{"formula": "the gas-phase dissociation Cu(acac)(C2H4) → Cu(acac) + C2H4", "case": "acac: acetylacetonato", "xc": "B2GP-PLYP-D3(BJ)//ωB97X-D3(BJ)", "remark": "not checked against measurements", "bond dissociation energy (BDE) at 0 K [eV]": 1.71}
{"formula": "CNH2* → CNH* + H* on the Si-terminated TaSi2(10-12) surface", "xc": "r2SCAN+rVV10//rev-vdW-DF2", "remark": "not checked against measurements; the surface itself rearranges", "energy of reaction with all species adsorbed separately [eV]": -0.30}